Ru(0001)-(2×2) with 0.25 ML of O in hcp sites, Si atom (in C3H7ClSi; bonded to C and Cl, and to O and Ru of the surface) of reacted Si(nPr)Cl3 (split into C3H7ClSi (on O and Ru) and 2 × Cl (on Ru)), coverage 0.99 per nm² by PBEsol ΔSCF on r2SCAN+rVV10 geometries (remark: not checked against measurements; other products may be lower) -> core-level Si 2p3/2 binding-energy shift (relative to Si bonded to C and 3 Cl in gaseous Si(nPr)Cl3, after adding the adsorbate-free surface's work function) -3.17 eV
a-HfO2 (6.7 F/nm²), Si atom (bonded to N and 3 C) of intact adsorbed SiMe3(NMe2), coverage 0.84 per nm² by r2SCAN ΔSCF on r2SCAN+rVV10 geometries (remark: not checked against measurements; one small patch, and a learned potential made the glass; the surface is metastable, as it has a lower form) -> Si 2p3/2 core-electron binding energy shift (ΔCEBE) from Si attached to N and 3 C in an isolated Me3SiNMe2 molecule 0.71 eV, initial-state part of the Si 2p3/2 shift (relative to Si bonded to N and 3 C in gaseous SiMe3(NMe2)) 1.71 eV, final-state (screening) part of the Si 2p3/2 shift (relative to Si bonded to N and 3 C in gaseous SiMe3(NMe2)) -1.00 eV
bare W(110), Si atom (in C3H9Si; bonded to 3 C, and to 3 W of the surface) of the adsorbed product of the step SiMe3(NMe2) → SiMe3* + NMe2*, coverage 0.88 per nm² by PBEsol ΔSCF on r2SCAN+rVV10 geometries (remark: not checked against measurements; the product may have lower forms) -> core-level Si 2p3/2 binding-energy shift (relative to Si bonded to N and 3 C in gaseous SiMe3(NMe2), after adding the adsorbate-free surface's work function) -0.96 eV
bare Cu(111), Si atom (bonded to 3 H, and to 2 Cu of the surface; one of 2 alike) of intact adsorbed Si3H8, coverage 1.14 per nm² by r2SCAN ΔSCF on r2SCAN+rVV10 geometries (remark: not checked against measurements; partly dissociated, with a bond stretched by over 18%) -> E_B(Si 2p3/2) + Φ(adsorbate-free surface) − E_B(Si 2p3/2, Si bonded to 3 H and Si in Si3H8 gas) -1.79 eV, Si 2p3/2 BE shift due to initial-state effects (reference: Si attached to 3 H and one other Si in an isolated Si3H8 molecule, after addition of the work function of the surface without adsorbate) 1.10 eV, core-hole relaxation part of the work-function-corrected ΔE_B(Si 2p3/2) w.r.t. Si attached to 3 H and Si in gas-phase Si3H8 (adsorbate-free surface's φ added) -2.89 eV
bare Ir(111), Si atom (in H3NSi3; bonded to H and N, and to 2 Ir of the surface; one of 2 alike) of reacted trisilylamine (split into H3NSi3 (on Ir) and 6 × H (on Ir)), coverage 0.98 per nm² by r2SCAN ΔSCF on r2SCAN+rVV10 geometries (remark: not checked against measurements; other products may be lower) -> Si 2p3/2 core-level shift with respect to gaseous SiH3(NSi2H6) (its Si bound to 3 H and N) after addition of the adsorbate-free surface work function -1.41 eV, initial-state part of the Si 2p3/2 shift (relative to Si bonded to 3 H and N in gaseous SiH3(NSi2H6), after adding the adsorbate-free surface's work function) 1.81 eV, final-state (screening) part of the Si 2p3/2 shift (relative to Si bonded to 3 H and N in gaseous SiH3(NSi2H6), after adding the adsorbate-free surface's work function) -3.22 eV
distorted cubic TaN(100) without adsorbates, Si atom (in H4NSi2; bonded to 3 H and N) of reacted trisilylamine (split into SiH2 (on N and Ta), 3 × H (on Ta) and H4NSi2 (on N and Ta)), coverage 0.65 per nm² by r2SCAN ΔSCF on r2SCAN+rVV10 geometries (remark: not checked against measurements; the thin slab distorts; the surface is metastable, as it has a lower form; the slab is probably too thin, so it may be 0.4 eV off; other products may be lower) -> Si 2p3/2 core-level shift with respect to gaseous SiH3(NSi2H6) (its Si bound to 3 H and N) after addition of the adsorbate-free surface work function -2.43 eV, initial-state part of the Si 2p3/2 shift (relative to Si bonded to 3 H and N in gaseous SiH3(NSi2H6), after adding the adsorbate-free surface's work function) -0.06 eV, final-state (screening) part of the Si 2p3/2 shift (relative to Si bonded to 3 H and N in gaseous SiH3(NSi2H6), after adding the adsorbate-free surface's work function) -2.37 eV
dried amorphous SiO2 substrate with exposed, strained silicon sites and 1.4 × 10¹⁴ free OH groups per cm², Si atom (in SiH3; bonded to 3 H, and to O of the surface) of reacted SiH4 (split into SiH3 (on O) and H (on Si)), coverage 0.69 per nm² by PBEsol ΔSCF on r2SCAN+rVV10 geometries (remark: not checked against measurements; one small patch, and a learned potential made the glass; the surface is metastable, as it has a lower form; other products may be lower) -> ΔBE(Si 2p3/2) vs. gas-phase SiH4 (reference Si bonded to 4 H) 0.51 eV
hydroxylated α-Al2O3(0001) (15.3 bridging OH/nm²), Si atom (in Cl3Si; bonded to 3 Cl, and to O of the surface) of the adsorbed product of the step O-H* + SiCl4 → O-SiCl3* + HCl, coverage 0.73 per nm² by r2SCAN ΔSCF on r2SCAN+rVV10 geometries (remark: not checked against measurements; the product may have lower forms) -> ΔBE(Si 2p3/2) vs. gas-phase SiCl4 (reference Si bonded to 4 Cl) -2.43 eV, initial-state contribution to the Si 2p3/2 core-level shift relative to Si bonded to 4 Cl in gas-phase SiCl4 -1.64 eV, final-state effect on the Si 2p3/2 core-electron binding energy shift from Si bonded to 4 Cl in gaseous SiCl4 -0.79 eV
hydroxylated (111)-oriented slab of bixbyite In2O3 with 3.4 bridged OH groups per nm², Si atom (in C3H9Si; bonded to 3 C, and to O of the surface) of the adsorbed product of the step O-H* + SiMe3(NMe2) → O-SiMe3* + HNMe2, coverage 0.56 per nm² by r2SCAN ΔSCF on r2SCAN+rVV10 geometries (remark: not checked against measurements; the product may have lower forms) -> Si 2p3/2 core-electron binding energy shift (ΔCEBE) from Si attached to N and 3 C in an isolated Me3SiNMe2 molecule -0.98 eV, initial-state part of the Si 2p3/2 shift (relative to Si bonded to N and 3 C in gaseous SiMe3(NMe2)) -0.05 eV, final-state (screening) part of the Si 2p3/2 shift (relative to Si bonded to N and 3 C in gaseous SiMe3(NMe2)) -0.93 eV
bare NiSi (010) substrate (Pnma axes, b < a, c), Si atom (in H7NSi3; bonded to 2 H and N, and to Ni of the surface) of reacted trisilylamine (split into H7NSi3 (on Ni and Si), H (on Si) and H (on Ni)), coverage 0.89 per nm² by RPBE ΔSCF on r2SCAN+rVV10 geometries (remark: not checked against measurements; the thin slab distorts; the surface is metastable, as it has a lower form; other products may be lower) -> Si 2p3/2 core-level shift with respect to gaseous SiH3(NSi2H6) (its Si bound to 3 H and N) after addition of the adsorbate-free surface work function -2.19 eV
bare TiN(100), Si atom (in H9NSi3; bonded to 2 H and N, and to N of the surface) of reacted trisilylamine (rearranged), coverage 0.86 per nm² by RPBE ΔSCF on r2SCAN+rVV10 geometries (remark: not checked against measurements; other products may be lower) -> Si 2p3/2 core-level shift with respect to gaseous SiH3(NSi2H6) (its Si bound to 3 H and N) after addition of the adsorbate-free surface work function -2.70 eV
Si(100)-(2×1), with one NH2 and one H on each dimer, and every NH2 on the same side of the row, Si atom (in C3H9Si; bonded to 3 C, and to N of the surface) of the adsorbed product of the step N-H* + SiMe3(NMe2) → N-SiMe3* + HNMe2, coverage 0.85 per nm² by PBEsol ΔSCF on r2SCAN+rVV10 geometries (remark: not checked against measurements; the product may have lower forms) -> Si 2p3/2 core-electron binding energy shift (ΔCEBE) from Si attached to N and 3 C in an isolated Me3SiNMe2 molecule -1.11 eV